Simulation summary

According to r²SCAN+rVV10, beta-tin monosulfide (010) (outermost layer Sn, subsurface S) has a cleavage energy Ecl of 32.5 meV/Å^2 and a tensile surface stress τ averaged over in-plane directions of 0.0 N/m.
At the r²SCAN+rVV10 level, Sc5SiTe5 (001) (space group C2/m) (outermost layer half a plane of Te, subsurface Te and Sc) shows a specific surface energy of 0.7 J m-2.